DFT results

- BiFeO3 (11-20) [R3c]/PbTiO3 (110) [Pm-3m] stack: r2SCAN+rVV10 work of separation per unit area 2.58 J m⁻², shortest interatomic distance across the interface 1.92 Å, interfacial dipole 0.405 eV
- TlBiS2 (0001) [R-3m]/MoTe2 (0001) [P63/mmc] stack: r2SCAN+rVV10 work of separation per unit area 0.206 J m⁻², shortest interatomic distance across the interface 3.54 Å, interfacial dipole -0.00549 eV
- Rb2PtCl6 (111) [Fm-3m]/Te (10-10) [P3121] stack: r2SCAN+rVV10 work of separation per unit area 0.239 J m⁻², shortest interatomic distance across the interface 3.36 Å, interfacial dipole 0.0127 eV
- CdSiAs2 (101) [I-42d]/Rh2S3 (100) [Pbcn] stack: r2SCAN+rVV10 work of separation per unit area 0.680 J m⁻², shortest interatomic distance across the interface 2.44 Å, interfacial dipole -0.310 eV
- BaTiO3 (100) [P4mm]/BiCuS2 (001) [Pnma] stack: r2SCAN+rVV10 work of separation per unit area 0.591 J m⁻², shortest interatomic distance across the interface 1.93 Å, interfacial dipole -2.18 eV
- CoSi2 (111) [Fm-3m]/BaMg2P2 (0001) [P-3m1] stack: r2SCAN+rVV10 (remark: this method failed a lab check: work of separation) work of separation per unit area 1.43 J m⁻²
- AlInAs2 (112) [P-4m2] [zincblende (110)]/MoS2 (0001) [R3m] stack: r2SCAN+rVV10 work of separation per unit area 0.250 J m⁻², shortest interatomic distance across the interface 3.18 Å, interfacial dipole -0.109 eV
- PdTe2 (0001) [P-3m1]/SnTe (111) [Fm-3m] stack: r2SCAN+rVV10 (remark: this method failed a lab check: work of separation) work of separation per unit area 0.400 J m⁻²
- SrZrO3 (100) [Pm-3m]/CuScO2 (11-20) [P63/mmc] stack: r2SCAN+rVV10 work of separation per unit area 2.04 J m⁻², shortest interatomic distance across the interface 2.17 Å, interfacial dipole 0.107 eV
- BaB2Se6 (001) [Cmce]/MoO3 (100) [Pnma] stack: r2SCAN+rVV10 work of separation per unit area 0.183 J m⁻², shortest interatomic distance across the interface 2.90 Å, interfacial dipole -0.814 eV
- TaC (100) [Fm-3m]/Ag3Sn (001) [Pmmn] stack: r2SCAN+rVV10 work of separation per unit area 1.40 J m⁻², shortest interatomic distance across the interface 2.44 Å, work function of the film minus that of the substrate -0.788 eV
- SrO (100) [Fm-3m]/PbTiO3 (100) [P4mm] stack: r2SCAN+rVV10 work of separation per unit area 1.15 J m⁻², shortest interatomic distance across the interface 1.88 Å, interfacial dipole -2.13 eV
- Fm-3m ZrO2(111) on P-3m1 SrZn2P2(0001): r2SCAN+rVV10 work of separation per unit area 0.468 J m⁻², shortest interatomic distance across the interface 2.13 Å, interfacial dipole -0.709 eV
- GaSb (110) [F-43m]/LaCuOSe (100) [P4/nmm] stack: r2SCAN+rVV10 work of separation per unit area 0.509 J m⁻², shortest interatomic distance across the interface 2.61 Å, interfacial dipole 0.913 eV
- ZrSi2 (001) [Cmcm]/CuAl (11-2) [C2/m] stack, fit 4: r2SCAN+rVV10 work of separation per unit area 2.29 J m⁻², shortest interatomic distance across the interface 2.26 Å, work function of the film minus that of the substrate 0.111 eV
- Fe (110) [Im-3m]/MoO3 (100) [Pnma] stack: r2SCAN+rVV10 (remark: this method failed a lab check: work of separation) work of separation per unit area 2.04 J m⁻²